DFT results

Crystal & Symmetry & Theory & Result \\
\hline
monoclinic V-Au-Ga compound VAuGa & P2$_1$/m, No. 11 & DFT (r2SCAN) & distance between the nearest vanadium and gallium atoms 2.53 Å; distance between the nearest gold and gallium atoms 2.63 Å \\
orthorhombic molybdenum ruthenium boride MoRuB & Pnma, No. 62 & DFT (r2SCAN) & distance between the nearest ruthenium and boron atoms 2.11 Å; distance between the nearest molybdenum and boron atoms 2.40 Å \\
orthorhombic Rb$_7$H$_5$S & Cmcm, No. 63 & r2SCAN+rVV10 & distance between the nearest rubidium and hydrogen atoms 2.81 Å; distance between the nearest rubidium and sulfur atoms 3.16 Å \\
tetragonal lanthanum niobium germanide LaNb$_2$Ge$_2$ & I4/mmm, No. 139 & DFT (r2SCAN) & nearest-neighbour Ge–Ge distance 2.63 Å; distance between the nearest niobium and germanium atoms 2.70 Å; distance between the nearest lanthanum and germanium atoms 3.21 Å \\
Y3Mg3Cu2Zn & P-62m & DFT (r2SCAN) & distance between the nearest magnesium and zinc atoms 2.73 Å; distance between the nearest magnesium and copper atoms 2.88 Å; distance between the nearest yttrium and copper atoms 3.02 Å \\
hexagonal lanthanum zinc silicide La$_4$Zn$_3$Si$_5$ & P-6m2, No. 187 & DFT (r2SCAN) & nearest-neighbour Si–Si distance 2.42 Å; distance between the nearest zinc and silicon atoms 2.42 Å; distance between the nearest lanthanum and silicon atoms 3.21 Å \\
tetragonal Ba-Au-In-Al compound Ba$_2$Au$_3$InAl$_4$ & P-4m2, No. 115 & DFT (r2SCAN) & distance between the nearest gold and aluminum atoms 2.64 Å; distance between the nearest indium and aluminum atoms 2.78 Å; distance between the nearest barium and aluminum atoms 3.49 Å \\
monoclinic BeMnSi$_2$O$_6$ & C2/c, No. 15 & r2SCAN+U & distance between the nearest silicon and oxygen atoms 1.61 Å; distance between the nearest beryllium and oxygen atoms 1.63 Å; distance between the nearest manganese and oxygen atoms 2.10 Å \\
tetragonal Ga$_2$SbS$_4$ & P4/nnc, No. 126 & DFT (r2SCAN) & distance between the nearest gallium and sulfur atoms 2.29 Å; distance between the nearest antimony and sulfur atoms 2.78 Å \\
triclinic C$_6$H$_8$Li$_2$O$_4$ & P-1, No. 2 & r2SCAN+rVV10 & distance between the nearest hydrogen and carbon atoms 1.09 Å; distance between the nearest carbon and oxygen atoms 1.26 Å; nearest-neighbour C–C distance 1.52 Å; distance between the nearest lithium and oxygen atoms 1.90 Å \\
monoclinic CaSbO$_2$Br & P2$_1$/m, No. 11 & DFT (r2SCAN) & distance between the nearest antimony and oxygen atoms 1.97 Å; distance between the nearest calcium and oxygen atoms 2.32 Å; distance between the nearest calcium and bromine atoms 2.97 Å \\
triclinic V$_2$O$_3$F$_3$ & P1, No. 1 & r2SCAN+U & distance between the nearest vanadium and oxygen atoms 1.61 Å; distance between the nearest vanadium and fluorine atoms 1.86 Å \\